When I41/amd MoB(001) on I4/mmm Ca4As2O(001) is calculated with r²SCAN+rVV10 (remark: this method failed a lab check: work of separation), the work of interfacial separation is 1.34 J m-2. We ran r²SCAN+rVV10 on Pnma PtSi(011) on a P-6m2 MoP(10-11) substrate and found that its work of interfacial separation is 2.74 J m-2, its closest atomic contact across the interface is 2.27 Å and its work function of PtSi minus that of MoP is 0.58 eV. When an Ag(001) coating on Li<sub>2</sub>SiO<sub>3</sub>(100) is calculated with r²SCAN+rVV10 (remark: this method failed a lab check: a work of adhesion's change between two substrates), the work of separation (WoS) is 0.46 J m-2, the work of adhesion (limited to the metal's work of cohesion) is 0.46 J m-2 and the wetting angle θ is 130 °. We ran r²SCAN+rVV10 on Pm-3m RuAl(111) on R-3m Bi2Te3(0001) (remark: this method failed a lab check: work of separation) and found that its work of interfacial separation is 2.63 J m-2.